Computed values

crystal	symmetry	case	functional	remark	computed bandgap energy [eV]
Zn2AgSc	F-43m	(110) slab, film thickness 11.3 Å	HSE06	-	0.00
Hg4CdSe3STe	C2221	-	r2SCAN+D3(BJ)-ATM	-	0.00
BaRhPt2Ga4	R-3m	(10-10) surface, 3.7 Å film	HSE06	-	0.00
SrLaAgIn	F-43m	(110) surface, 11.0 Å film	HSE06	-	0.00
TiWO4	-	thin film exposing the (110) face, approximately 7 Å in thickness, {100}-oriented in the parent tetragonal frame, selenium in place of the outermost oxygen	WC	-	0.20
AlGaIn2S6	C2/c	(010) slab, film thickness 7.8 Å	HSE03	-	1.76
FeRhLa2Si4	Pm	-	GGA-PBEsol	-	0.00
VMoTiO6	P42nm	(100) slab, film thickness 7.0 Å	r²SCAN	-	0.25
Al2Ga3N3P2	R3m	(11-20) slab, film thickness 6.8 Å	LDA	-	0.93
ZrPtCuAl	F-43m	(110) surface, 6.7 Å film	GGA-PBEsol	-	0.00
Ni4PdSc5	P4/mmm	-	r²SCAN	-	0.00
GaZn3Y4	R-3m	-	r2SCAN-L	-	0.00
HfSb2 (hafnium diantimonide)	I4/mcm	(101) slab, film thickness 9.0 Å	r²SCAN	-	0.00
Zr2N2O	I4/mmm	-	GGA-PBEsol	doubtful: it relaxed to a cell whose proportions differ from the given one's by over 8%	1.53
TiVSnS6	R3	sheet, 2 layers	r2SCAN+D3(BJ)	-	0.00
VScB4	-	thin film exposing the (11-20) face, approx. thickness 8 Å, Ti instead of the outermost Sc	HSE06	-	0.00
Sc8Te	P-62m	-	HSE06	-	0.00
Sn3ZrS7Se	Pm	-	HSE06+D3	-	1.16
Cr2Co	I4/mmm	-	HSE06	-	0.00
Cd2SeTe	Cm	(010) slab, film thickness 8.9 Å	HSE06	-	2.25
MgCaGe	Pnma	-	HSE06	-	0.28
BaLiCdGa2	C2	-	r2SCAN+D4	-	0.00
Ba4SiGe	R-3m	(11-20) slab, film thickness 11.1 Å	GW (G₀W₀@r2SCAN)	-	0.45
NbAu2Zn3	P4/mmm	(101) surface, 11.1 Å film	HSE06	-	0.00